DFT results

1. Sc2Ni2Zn (Immm): isotropic Eliashberg theory in r²SCAN r2SCAN superconducting transition temperature from isotropic Eliashberg theory including any spin-orbit correction 0.0 K
2. trigonal Ti6O2N (P-31m): isotropic Eliashberg theory in r²SCAN r2SCAN superconducting transition temperature from isotropic Eliashberg theory including any spin-orbit correction 6.3 K
3. CaLa2In3 (P-3m1): isotropic Eliashberg theory in r²SCAN r2SCAN superconducting transition temperature from isotropic Eliashberg theory including any spin-orbit correction 1.1 K
4. cubic BaCuGa (P213): isotropic Eliashberg theory in r²SCAN r2SCAN superconducting transition temperature from isotropic Eliashberg theory including any spin-orbit correction 0.0 K